[r²SCAN] SrCa2Cl6 in C2/c: ΔH_f = -2.74 eV atom⁻¹
[r²SCAN] Sr2VO3Cl in P4/nmm: atomic volume = 15.7 Å3/atom
[HSE06] HgBrCl in Pnma: calculated min. direct gap = 3.64 eV
[r2SCAN+D4] MoO3·H2O in Cm: atomic volume = 10.9 Å3/atom
[r²SCAN] anatase hafnium(IV) oxide: magnetic moment = 0.00 μB/atom
[r2SCANh] NaRhGeO4 in P-6: calculated energy gap = 3.18 eV
[r2SCAN+U fit to orders, Monte Carlo] V(PO4)F (vanadium fluorophosphate) in C2/c: T_C (energy-mapping method) = 8 K
[r²SCAN] Be2(BO3)F in R32: ΔH_f = -3.01 eV atom⁻¹
[r²SCAN] Ba3La2Co3Te4 in R-3m: atomic volume = 33.6 Å3/atom
[HSE06] kesterite Cu2ZnSiS4 in I-4: calculated energy gap = 2.99 eV [experimental value: Cu2ZnSiS4 (orthorhombic, wurtzite-derived, Pmn21): band gap 3.04 eV]
[HSE06] Ag2CdO4 in Pbcm: calculated min. direct gap = 1.70 eV
[r²SCAN] Cs2PtAu2(CN)6 in C2/m: D_calc = 4.19 g/cm3, E_hull (compound itself excluded from the hull) = 310 meV/atom, cohesive energy = 5.07 eV atom⁻¹